Computed values

[LDA] monoclinic HfZrZnN (space group C2/m, No. 12): density of electronic states g(E) within roughly 0.4 eV on either side of the Fermi level = 0.443 states/eV per atom
[LDA] tetragonal FeTl3 (space group P42/mnm, No. 136): density of electronic states g(E) within roughly 0.4 eV on either side of the Fermi level = 0.614 states/eV per atom, spin polarization around the Fermi energy = -15.86 %, maximum local spin moment = 2.629 Bohr magnetons